DFT results

According to HISS, Ga₂AlBAs₄(010) in Cm (3.8 Å slab) (remark: doubtful: it includes the strain energy of another functional's geometry) has a surface energy per unit area of 0.57 J/m^2.
At the HSE06 level, a neutral missing Ti atom (v_Ti) in Ti₂FeRh₅B₂ in P4/mbm (relative to the pure elements, supercell of 40 atoms) (remark: doubtful: it includes the strain energy of another functional's geometry) shows a formation enthalpy of 2.84 eV.